First-principles data

Hg2Zn2S3Te [P3m1], (11-20) surface, 6.1 Å film by HISS => calculated E_g 2.52 eV